- amorphous InGaZnO4 generated with a cooling rate of 270 K/ps, O atom (neighbours Ga at 1.84 Å (which has 4 O), Ga at 1.90 Å (5 O), In at 2.13 Å (4 O); 3.03 Å from the defect) at interstitial H (charge -1; as H on metal; nearest metals In at 1.7 Å, Zn at 3.0 Å, Ga at 3.2 Å, Zn at 3.4 Å and Zn at 3.5 Å): LAK on r2SCAN geometries (remark: such values missed their lab check; a learned potential made the glass; usually not the lowest form at this charge) quadrupole coupling C_Q of ¹⁷O 6.03 MHz, field-gradient asymmetry η 0.18